Computed values

1. Ca3CuNi2N3 in Cccm, (201) surface: PBEsol surface energy 1.6 J/m2
2. S in I41/acd, (110) surface: r²SCAN+D4 surface energy 0.1 J/m2
3. As4 Co3 Cr1 Zr4 in Pm, (100) face: PBEsol surface energy 2.1 J/m2
4. BiMnO3 in Cc, (110) surface: r²SCAN+rVV10 surface energy 0.7 J/m2
5. MgAl₂O₄ (magnesium aluminate) in C2/m, (001) face: r2SCAN surface energy 0.6 J/m2; vs experiment: MgAl2O4 (spinel, Fd-3m): mean surface energy 1.8 J/m² (surface enthalpy, average over faces, derived indirectly, oxide melt solution calorimetry)
6. Cr2 Mn3 in I4/mmm, (215) face: r²SCAN+rVV10 surface energy 2.3 J/m2
7. Al2 Ge2 O7 in P1̄, (1̄21) face: r2SCAN surface energy 1.4 J/m2
8. Bi2 In3 Li3 in R3̄m, (101̄1) face: r2SCAN surface energy 0.5 J/m2
9. Cl6 Cu2 Re1 in P3̄1c, (0001) face: r²SCAN+rVV10 surface energy 0.1 J/m2
10. As2 Hf3 Sb1 in P6₃/mmc, (101̄0) face: r2SCAN surface energy 0.9 J/m2
11. K2 Se3 Sn2 in Pmmn, (021) face: r²SCAN+rVV10 (remark: perhaps lowered by a distortion) surface energy 0.2 J/m2
12. Ba3 I3 Sb1 in Pm3̄m, (100) face: r2SCAN surface energy 0.2 J/m2
13. O5 Sb1 Th1 Y3 in Imm2, (013) face: r2SCAN surface energy 0.9 J/m2
14. Fe8 Nb2 Sc3 Zn2 in I4̄, (110) face: r2SCAN surface energy 2.1 J/m2
15. Lu1 Ru4 Sn2 V1 in P4/mmm, (111) face: r2SCAN surface energy 2.1 J/m2
16. Hf1 O2 Zr1 in P6̄, (213̄0) face: r2SCAN surface energy 2.0 J/m2
17. Au1 Ba1 K1 Te1 in P4/nmm, (201) face: r2SCAN surface energy 0.3 J/m2
18. Co2 La1 Ru2 Y1 in P4̄m2, (101) face: PBEsol surface energy 1.6 J/m2
19. C₂₆H₂₆O₂N₁₀S₁₄ in P1̄, (001) face: r²SCAN+rVV10 surface energy 0.2 J/m2
20. Li2 Nb1 O6 Ru1 in R3, (011̄2) face: r2SCAN surface energy 1.1 J/m2
21. C1 Mn2 V1 in Pnma, (021) face: r2SCAN surface energy 2.1 J/m2
22. F6 Mn6 O6 Te1 in R3̄, (0001) face: r2SCAN surface energy 0.5 J/m2
23. NaFe4N4 in P1, (010) surface: r2SCAN (remark: may be polar) surface energy 0.9 J/m2
24. AuAs3 in I-42d, (001) surface: r²SCAN+rVV10 surface energy 0.5 J/m2
25. RbTlBr4 in I41/a, (114) surface: r²SCAN+rVV10 surface energy 0.2 J/m2
26. Mg1 S4 Sb2 in Pbam, (010) face: r²SCAN+rVV10 surface energy 0.2 J/m2
27. N6 Nb3 V2 in P6₃/mcm, (101̄3) face: r2SCAN surface energy 2.0 J/m2
28. Fe2 Mn1 in Cmcm, (150) face: r2SCAN surface energy 1.9 J/m2
29. Ag2 O6 Sb1 Ta1 in C2/c, (100) face: r2SCAN surface energy 0.7 J/m2
30. AlSi3C3N in P3m1, (10-10) surface: r2SCAN (remark: may be polar) surface energy 3.2 J/m2
31. BaCu2Ni2F12 in Pn-3, (211) surface: r²SCAN+U (remark: perhaps lowered by a distortion) surface energy 0.7 J/m2
32. Ni2In-type MnNiGa, (101̄2) face: r2SCAN surface energy 1.6 J/m2